MgBi (P-6m2), (11-20) surface, 9.1 Å film by DFT (PBEsol) -> vacuum work function 3.71 eV
MnVO4, (100) thin film, approximately 10 Å in thickness, {110}-oriented in the parent tetragonal frame, selenium in place of the outermost oxygen by DFT (PBE) -> vacuum work function 5.40 eV
beta-tin elemental silicon (I41/amd), (0 0 1) surface plane, 7.2 Å thick by DFT (r2SCAN) -> vacuum work function 4.51 eV [measured: Si (Fd-3m): work function 4.8 eV (single crystal, (001) face, clean 2x1 reconstructed surface, doping below 1e18 cm-3, photoemission yield spectroscopy)]
NbSSe, 2D sheet by DFT (PBEsol) (remark: doubtful) -> vacuum work function 5.68 eV